Ga7As4Sb3 in R3, on the lattice of In7As4Sb3 by DFT (r2SCAN) -> mean distance to the closest neighbouring atom 2.674 Å, ⟨d_NN⟩ (Ga site, 4-fold coordination) 2.730 Å